DFT results

PBE0-D3(BJ) predicts that the gas-phase reaction Si(iPr)F3 → SiHF3 + propene (remark: not checked against measurements) has an activation enthalpy at 298 K (one step) of 338.3 kJ/mol and an activation entropy at 298 K and 1 bar (one step) of -3 J/(mol K). r2SCAN+rVV10 gives the band of the torsion of OH bonded to Si (mixed with the rock of CH3 bonded to N; the highest in wavenumber of 3 such; one mode per cell) at the reacting site after the step O-H* + SiMe2(NMe2)2 → O-SiMe(NMe2)2* + CH4 on hydroxylated (101) face of α-cristobalite SiO<sub>2</sub> with 4.9 OH nm⁻² present as single silanols (simulation cell of 1.6 nm²) (remark: such values missed their lab check in r2SCAN+rVV10; the product may have lower forms) a harmonic wavenumber of 1007 cm-1. HSE06-D3(BJ)//r2SCAN+rVV10 predicts that the reaction SiH3(g) + H* → SiH4(g) (abstraction by a radical) at a surface Si atom at a step's edge on Si(001)-(2×1):H with non-rebonded SB steps (surface supercell of 4.73 nm²) (remark: not checked against measurements; the surface has already gained unpaired spins) has an adsorption energy before reaction (negative if bound) of -0.53 eV. HSE06 ΔSCF on r2SCAN geometries gives a Ga atom (with a share of the trapped electrons; neighbours O at 1.85, 1.86 and 1.97 Å; nearest metal Ga at 2.67 Å; 1.67 Å from the defect) at an O vacancy (charge 0; the missing O was bonded to 2 Ga and 1 Zn; nearest metals Ga at 1.6 Å, Ga at 1.7 Å, Zn at 2.6 Å, Ga at 3.3 Å and Zn at 3.5 Å) in underdense amorphous InGaZnO<sub>4</sub> of density 5.24 g/cm³ (remark: not checked against measurements; a learned potential made the glass) a core-level Ga 2p binding-energy shift (relative to its element's mean in the defect-free film) of -0.27 eV. HISS gives an In dangling bond (backed by two As and one O) with Si in place of the In near the interface of HfO2 on In-terminated InAs(001) (interface 1 (cation-terminated upper (001) face of InAs under HfO<sub>2</sub>), 0.2 Å into InAs) (remark: one site in one model; a hybrid's energy for a metal is a doubtful reference; not checked against measurements) a passivation reaction energy (negative if exothermic) exchanging atoms with Si and tetragonal In (Fermi level at mid-gap of InAs) of 0.14 eV. r²SCAN predicts that V<sub>Hf</sub>–H<sub>i</sub> in monoclinic hafnium oxide in P2<sub>1</sub>/c, no. 14 (net charge -3 e) (remark: such values missed their lab check) has an initial-state O 1s binding-energy shift from the perfect crystal (one atom 1.5 Å from the defect's centre) of -0.14 eV, an initial-state O 1s binding-energy shift from the perfect crystal (one atom 1.9 Å from the defect's centre) of -1.26 eV, an initial-state O 1s binding-energy shift from the perfect crystal (one atom 2.3 Å from the defect's centre) of -1.30 eV, an initial-state O 1s binding-energy shift from the perfect crystal (one atom 2.6 Å from the defect's centre) of -1.18 eV, an initial-state O 1s binding-energy shift from the perfect crystal (one atom 2.7 Å from the defect's centre) of -1.31 eV and an initial-state O 1s binding-energy shift from the perfect crystal (one atom 2.8 Å from the defect's centre) of -1.36 eV. rev-vdW-DF2 gives the reaction cyclo[C(CH2CH3)CH(O)CHCHCHCH]* + O* → cyclo[C(CH2CH2)CH(O)CHCHCHCH]* + OH* on Ru(10-15) a C-H distance in the transition state (breaking bond) of 1.43 Å, a H-O distance in the transition state (forming bond) of 1.24 Å, a magnitude of the transition state's imaginary frequency (rigid slab) of 1337 cm-1, a net Bader charge on the adsorbate in the transition state of -1.61 e and a zero-point correction to the forward barrier of -0.13 eV. DD-PBE0 gives the Cl_O defect in a-In-Ga-Zn-O with a cation ratio of In:Ga:Zn = 4:1:1 (average over sites, Fermi energy at the conduction band bottom, with respect to ½Cl<sub>2</sub> and ½O<sub>2</sub>) (remark: a learned potential made the glass; not checked against measurements; some sites trap no further electrons) a formation energy (charge +1) of 2.03 eV.